r2SCAN on r2SCAN+rVV10 geometries gives a surface O atom (bonded to Si, and to Co of the adsorbate; 0.3 Å below the adsorbate-free surface's top heavy atom) beside the adsorbed product of the step O-Co(C5H5)* + H2O2 → O-Co(OOH)* + CpH (earlier: CoCp2 binds at O-H and loses Cp as CpH) on hydroxylated α-cristobalite SiO$_{2}$(101) (single silanols, 4.9 OH/nm²) (adsorbed at an areal density of 0.61/nm²) (remark: the product may have lower forms) a ground-state QTAIM charge of O of -1.44 e and a q$_{Bader}$(O) with the core hole (hole charge included) of -0.83 e.

r2SCAN gives Sc replacing Ce adjacent to the O vacancy ($\mathrm{Sc_{Ce}}$–$\mathrm{V_{O}}$) in ceria (CeO$_{2}$) (space group #225) (charge +1, atom: O with 1 Sc at 2.25 Å and 3 Ce at 2.26 to 2.50 Å, 2.3 Å from the defect) an O Bader charge q (ground state) of -1.25 e and a change in O Bader charge relative to the perfect crystal of -0.06 e.

r2SCAN gives C replacing O adjacent to Y replacing Zr ($\mathrm{C_{O}}$–$\mathrm{Y_{Zr}}$) in baddeleyite (ZrO$_{2}$) (defect charge -1, O site with CN = 4, host d(O–Zr) = 2.15–2.27 Å) a Bader charge of one O atom 2.9 Å from the defect center of -1.37 e, a Bader charge of one Zr atom 3.0 Å from the defect center of 2.58 e, a mean Bader charge on 2 O atoms at 3.1 Å from the defect centre of -1.31 e, a mean Bader charge on 2 O atoms at 3.4 Å from the defect centre of -1.33 e, a Bader charge of one O atom 3.5 Å from the defect center of -1.30 e and a Bader charge of one O atom 3.6 Å from the defect center of -1.34 e.

r2SCAN on r2SCAN+rVV10 geometries predicts that an O atom (bonded to Mo) of intact adsorbed MoO2Cl2 on bare wurtzite ZnO(10$\bar{1}$0) surface (adsorbed at an areal density of 0.75/nm²) (remark: partly dissociated, with a bond stretched by over 18%; at best metastable, as a reacted form is lower) has a ground-state QTAIM charge of O of -0.73 e.

r2SCAN predicts that As replacing Ge adjacent to Sb replacing Ge ($\mathrm{As_{Ge}}$–$\mathrm{Sb_{Ge}}$) in rutile GeO$_{2}$ (charge 0, atom: O with 1 Ge at 1.83 Å, 1 Sb at 1.91 Å and 1 As at 2.14 Å, 1.9 Å from the defect) has an O Bader charge q (ground state) of -1.26 e and a change in O Bader charge relative to the perfect crystal of 0.03 e.

r2SCAN on r2SCAN+rVV10 geometries predicts that an O atom (in C6H15O3Ti; bonded to C and Ti, and to Ga of the surface) of the adsorbed product of the step O-Ti(OiPr)3* + H2O → O-Ti(OH)(OiPr)2* + iPrOH (earlier: Ti(OiPr)4 binds at O-H and loses OiPr as iPrOH) on a-InGaZnO$_{4}$ (6.9 OH/nm²) (adsorbed at an areal density of 0.86/nm²) (remark: one small patch, and a learned potential made the glass; the surface is metastable, as it has a lower form; the product may have lower forms) has a ground-state QTAIM charge of O of -1.22 e, a q$_{Bader}$(O) with the core hole (hole charge included) of -0.73 e and a Bader electrons gained by the adsorbate upon core-hole creation (overestimates the charge transfer) of 0.24.

r2SCAN on r2SCAN+rVV10 geometries gives an O atom (bonded to H and P; accepting an H bond from O, donating an H bond to O) of intact adsorbed BuPO3H2 on amorphous Al2O3 with 7.2 OH per nm² (coverage 0.45 per nm²) (remark: one small patch, and a learned potential made the glass; the surface is metastable, as it has a lower form) a ground-state QTAIM charge of O of -1.48 e, a q$_{Bader}$(O) with the core hole (hole charge included) of -0.88 e and a Bader electrons gained by the adsorbate upon core-hole creation (overestimates the charge transfer) of 0.16.

r2SCAN on r2SCAN+rVV10 geometries gives an O atom (bonded to Ru; one of 3 alike) of intact adsorbed RuO4 on amino-functionalized (001) facet of monoclinic-phase HfO$_{2}$, carrying 3.8 NH$_{2}$ bridges and 3.8 OH bridges per nm² (adsorbed at an areal density of 0.95/nm²) (remark: the surface is metastable, as it has a lower form) a ground-state QTAIM charge of O of -0.56 e.